First-principles data

Within HSE06, tetragonal Sc6Ru4FeCo [P4/mmm] (uniaxial strain ∥ [100]: +1%) (remark: doubtful: the cell isn't fully relaxed) is found to have a calculated VBM–CBM gap of 0.00 eV.
K2CuAuBr6 [I4/mmm] was studied in HSE06, where its calculated VBM–CBM gap equals 0.77 eV.
Within vdW-DF-cx, trigonal GaSc3N3As [P3m1] (same cell size and shape as GaIn3N3As) is found to have a calculated VBM–CBM gap of 0.00 eV.
Within HSE06, SrCuMnGe2 [C2] (remark: not the ground state) is found to have a calculated VBM–CBM gap of 0.00 eV.
monoclinic Mg3Nb2S8 [C2/m] was studied in SCAN0, where its calculated VBM–CBM gap equals 3.54 eV.
Within r2SCAN0, triclinic C6H16CoN10O8 [P-1] ((001) plane strained biaxially by +2.4%) is found to have a calculated VBM–CBM gap of 6.38 eV.
rhombohedral Na2Li2CaBi2 [R-3m] was studied in HISS, where its calculated VBM–CBM gap equals 1.18 eV.
Within r2SCANh, Mg2Hg2ZnTe5 [R3m] (R3m order with 25% unlike pairs) is found to have a calculated VBM–CBM gap of 1.19 eV.